First-principles data

crystal; symmetry; case; method; result
Be4Br6ICl; P1; -; HSE06+D3; computed E_g 6.16 eV
Zr2Mo3Ir; R-3m; -; r2SCAN; average volume per atom 17.8 Å³/atom
TaWRu3; Cmcm; -; r²SCAN+SOC; density of states N(E) averaged over approximately E_F ± 0.2 eV 0.646 states/eV per atom
AgCuSb; F-43m; -3% biaxial strain in the (001) plane; BEEF-vdW; computed E_g 0.00 eV
ZrPdGe2; P4/nmm; -; LDA; enthalpy of formation -0.70 eV atom⁻¹
HfGe5N8; I-4; -; HSE06; computed E_g 2.89 eV
K2Li4LaAcAs4; C2/m; -; HSEsol+SOC; computed E_g 1.35 eV
VCr7; I4/mmm; -; r²SCAN-L; density of states N(E) averaged over approximately E_F ± 0.2 eV 0.604 states/eV per atom